Computed values

the reaction SiHF* → SiH* + F* on Ir(111) by harmonic transition-state theory on RPBE//rev-vdW-DF2 => log10 of the rate constant of the forward reaction in s⁻¹ at 200 °C -0.8, log10 of the rate constant of the forward reaction in s⁻¹ at 300 °C 1.5, log10 of the rate constant of the forward reaction in s⁻¹ at 400 °C 3.1, log10(k_rev/s⁻¹) at 300 °C, per site at unit coverages 11.8
reaction Al(EtCp)I* → AlI* + (EtCp)* on Al/Ir-terminated IrAl(110) by harmonic transition-state theory on r2SCAN+rVV10//rev-vdW-DF2 (remark: the same calculation in rev-vdW-DF2 missed its lab check on barriers) => log10 of the rate constant of the forward reaction in s⁻¹ at 200 °C 9.2, log10 of the rate constant of the forward reaction in s⁻¹ at 300 °C 10.0, log10 of the rate constant of the forward reaction in s⁻¹ at 400 °C 10.5, log10(k_rev/s⁻¹) at 300 °C, per site at unit coverages 11.0
SiH(CH3)3(ads) → Si(CH3)3(ads) + H(ads) on Ru(0001) at a Si precoverage of 11.8 nm⁻², 1.02 nm² of surface per periodic cell by harmonic transition-state theory on optB88-vdW//rev-vdW-DF2 (remark: the same calculation in rev-vdW-DF2 missed its lab check on clean surfaces' barriers; the surface itself rearranges; the layer rearranges into a lower form than its reference; counts from the reactant's rearranged layer; may be too fast, as any rise to the separated fragments isn't counted) => log10 of the rate constant of the forward reaction in s⁻¹ at 200 °C 8.6, log10 of the rate constant of the forward reaction in s⁻¹ at 300 °C 9.2, log10 of the rate constant of the forward reaction in s⁻¹ at 400 °C 9.5
the reaction MoO(C6H6)* → Mo(C6H6)* + O* on Mo(111) by harmonic transition-state theory on RPBE//rev-vdW-DF2 => log10 of the rate constant of the forward reaction in s⁻¹ at 200 °C 6.7, log10 of the rate constant of the forward reaction in s⁻¹ at 300 °C 7.8, log10 of the rate constant of the forward reaction in s⁻¹ at 400 °C 8.6, log10(k_rev/s⁻¹) at 300 °C, per site at unit coverages 6.2
reaction Mo(N(CH3)2)(NH3)* → Mo(N(CH3)2)(NH2)* + H* on Mo/N-terminated β-Mo2N(001) by harmonic transition-state theory on RPBE//rev-vdW-DF2 => log10 of the rate constant of the forward reaction in s⁻¹ at 200 °C 5.2, log10 of the rate constant of the forward reaction in s⁻¹ at 300 °C 6.4, log10 of the rate constant of the forward reaction in s⁻¹ at 400 °C 7.3, log10(k_rev/s⁻¹) at 300 °C, per site at unit coverages -1.7
decomposition of surface-bound N2H4 to surface-bound NH2NH and H on Rh(111) with 3.0 coadsorbed CH2CHCH2 per nm², 1.01 nm² of surface per periodic cell by harmonic transition-state theory on r2SCAN+rVV10//rev-vdW-DF2 (remark: the same calculation in rev-vdW-DF2 missed its lab check on clean surfaces' barriers; the slab's lower magnetic state isn't used) => log10 of the rate constant of the forward reaction in s⁻¹ at 200 °C 7.0, log10 of the rate constant of the forward reaction in s⁻¹ at 300 °C 7.9, log10 of the rate constant of the forward reaction in s⁻¹ at 400 °C 8.5, log10(k_rev/s⁻¹) at 300 °C, per site at unit coverages 2.8
dissociation of adsorbed SiF2CH3 into SiFCH3* and F* on Si-terminated t-MoSi2(112) (tetragonal) by harmonic transition-state theory on RPBE//rev-vdW-DF2 (remark: no saddle was found on the path) => log10 of the rate constant of the forward reaction in s⁻¹ at 200 °C 5.5, log10 of the rate constant of the forward reaction in s⁻¹ at 300 °C 6.8, log10 of the rate constant of the forward reaction in s⁻¹ at 400 °C 7.7, log10(k_rev/s⁻¹) at 300 °C, per site at unit coverages 8.0
splitting of CH3C(CH2)(CH3)NH2* into co-products CH3C(CH2)CH3* and NH2* on the (111) face of copper by harmonic transition-state theory on rev-vdW-DF2 (remark: this method missed its lab check on barriers) => log10 of the rate constant of the forward reaction in s⁻¹ at 200 °C 3.3, log10 of the rate constant of the forward reaction in s⁻¹ at 300 °C 5.3, log10 of the rate constant of the forward reaction in s⁻¹ at 400 °C 6.7, log10(k_rev/s⁻¹) at 300 °C, per site at unit coverages 3.9
the reaction TiI4* + SiH3* → TiI3* + SiH3I* on Si/Ti-terminated C54-TiSi2(131) (axes a < b < c) by harmonic transition-state theory on r2SCAN+rVV10//rev-vdW-DF2 (remark: the same calculation in rev-vdW-DF2 missed its lab check on barriers; the saddle has no imaginary mode on a rigid slab) => log10 k_fwd (s⁻¹ per site, unit coverages) at 200 °C -4.0, log10 k_fwd (s⁻¹ per site, unit coverages) at 300 °C -1.0, log10 k_fwd (s⁻¹ per site, unit coverages) at 400 °C 1.1, log10(k_rev/s⁻¹) at 300 °C, per site at unit coverages 4.3
CH3CH(CH3)O group transfer from adsorbed Al(CH3CH(CH3)O)Cl2 to the Al-terminated Al3Ti(110) surface leaving adsorbed AlCl2 by harmonic transition-state theory on optB88-vdW//rev-vdW-DF2 (remark: the same calculation in rev-vdW-DF2 missed its lab check on barriers) => log10 of the rate constant of the forward reaction in s⁻¹ at 200 °C 3.6, log10 of the rate constant of the forward reaction in s⁻¹ at 300 °C 5.2, log10 of the rate constant of the forward reaction in s⁻¹ at 400 °C 6.3, log10(k_rev/s⁻¹) at 300 °C, per site at unit coverages 9.4, log10 of the reactive sticking probability at 300 °C 0.0